Computed values

Formula; Space group; System; Functional; Result
SbBrF₂; #31; -; DFT-HSE06; calculated bandgap energy 4.97 eV
beta-HfNI; -; -; derived from a calculation of effective masses (r2SCAN on HSE06+D3's structure, without spin-orbit coupling); r2SCAN hole effective mass averaged in the layer plane 0.59 m₀
Li₄UO₅; #87; -; r2SCAN+U; net magnetization 0.00 μB per atom
SmTc₂Ge₂; #139; -; DFT-r2SCAN; "density ρ 8.82 g/cm³; electronic DOS g(EF) 0.596 per eV per atom"
BeB₂Se₄; #82; -; DFT-r2SCAN; net magnetization 0.00 μB per atom
YbCd; #221; -; BEEF-vdW; "density ρ 8.40 g/cm³; electronic DOS g(EF) 0.93 per eV per atom"
Mn₂SnSeS₃; #38; -; r2SCAN+rVV10; "density ρ 4.71 g/cm³; energy relative to competing phases 18 meV per atom; cohesive energy (E_coh) 4.01 eV per atom"
RhSbS; #198; -; r2SCAN+rVV10; "hole effective mass in the heaviest direction 0.46 m₀; splitting between the top two valence bands at the VBM 0.52 eV; smallest vertical gap to the next band up among states near the conduction band edge 0.00 eV; closest approach in energy of the top valence band to the next lower band around the VBM 0.14 eV; maximum electron or hole effective mass over all directions 2.27 m₀"
Al₆SiP; #225; -; DFT-r2SCAN; "solar-weighted absorptance of a planar surface 10 %; LSPR quality factor −ε′/ε″ (λ = 532 nm) 2.21; reflectance R at λ = 532 nm 88 %; daylight transmittance at a film thickness of 10 nm 8 %; ΔR between polarizations at 532 nm 0 points"
ScRhGeH; #129; -; anisotropic Eliashberg theory in PBEsol; Tc (aniso. Eliashberg) 1.3 K
HgC₄F₆; #2; -; the Bethe-Salpeter equation (on r2SCAN's bands); "total oscillator strength per unit volume of the lowest-energy bright exciton 2.77 per nm³; exciton singlet–triplet splitting 1411.8 meV; Eb^BSE (lowest singlet exciton) 2.106 eV; energy of the first bright exciton relative to the lowest singlet exciton 615 meV"
NaPbP; #186; -; r2SCAN+rVV10; volume per atom 26.5 Å^3/atom
CaMgIn₆; #225; wavelength: 532, thickness: 10; DFT-PBEsol; "minimum plasma energy over polarizations 7.53 eV; reflectance R at λ = 532 nm 86 %; LSPR quality factor −ε′/ε″ (λ = 532 nm) 2.43; lightness index L* 94; a* (redness/greenness) 0.00; yellowness (b*) 3"
ThAsF; P4/nmm; -; DFT-HSE06; calculated bandgap energy 0.00 eV
Cs₃Zr₄Se₈; #160; -; DFT-PBEsol; "ħω_p (minimum over directions) 0.21 eV; free-carrier plasma frequency along the direction where it is highest 3.68 eV; root mean square Fermi velocity 5.01 10⁵ m/s; ρ0λ 28.0 10⁻¹⁶ Ω m²; resistivity × electron MFP, best axis 18.7 10⁻¹⁶ Ω m²; current spin polarization P (majority minus minority) 0.0 %"
RbInSi₂S₆; #140; -; r2SCAN+rVV10; enthalpy of formation -0.91 eV per atom
ZnAl₂GeO₆; #146; -; DFT-r2SCAN; enthalpy of formation -2.50 eV per atom
KLaGeS₄; #4; -; r2SCAN+rVV10; "density ρ 3.43 g/cm³; energy relative to competing phases -26 meV per atom; cohesive energy (E_coh) 4.60 eV per atom"
HfSBr₂; #71; -; r2SCAN+rVV10; "splitting between the top two valence bands at the VBM 1.05 eV; smallest vertical gap to the next band up among states near the conduction band edge 0.87 eV; closest approach in energy of the top valence band to the next lower band around the VBM 0.63 eV; mean in-plane effective mass of electrons me* 0.58 m₀"
ScSeBr; Pmmn; -; r2SCAN+D4; CBM effective mass 1.51 m₀
Sc₂RhO₂; #139; -; DFT-PBEsol; "density ρ 5.35 g/cm³; electronic DOS g(EF) 0.59 per eV per atom"
BaLu₂F₈; #12; -; DFT-HSE06; calculated bandgap energy 9.45 eV
GeBr₅Cl; #5; -; rev-vdW-DF2; enthalpy of formation -0.38 eV per atom
K₃MoOHS₄; #31; -; r2SCAN+rVV10; enthalpy of formation -1.28 eV per atom
VRuP; #62; -; DFT-r2SCAN; "largest site-resolved magnetic moment 1.60 μB; magnetisation μ0M 0.00 T; magnitude of the spin polarisation of the Fermi-level density of states 0.0 %; energy advantage of parallel spin alignment over the best alternative arrangement -80 meV per magnetic atom"
Na₂SnCl₄; #65; -; DFT-HSE06; calculated bandgap energy 3.81 eV
HfTiMoB₂; #38; -; DFT-r2SCAN; volume per atom 12.4 Å^3/atom
AcBO₃; #160; -; DFT-r2SCAN; total (electronic + ionic) dielectric constant 13.3
Sr₂UN₃Br; #14; -; DFT-HSE06; calculated bandgap energy 2.41 eV
TiRh₃; #221; -; DFT-r2SCAN; r2SCAN resistivity of a square wire of width 8 nm at 300 K 20.6 uOhm cm
Pb₃ZrO₆; #146; -; DFT-r2SCAN; net magnetization 0.00 μB per atom
BiSbTeS₂; #166; -; r2SCAN+rVV10; volume per atom 28.0 Å^3/atom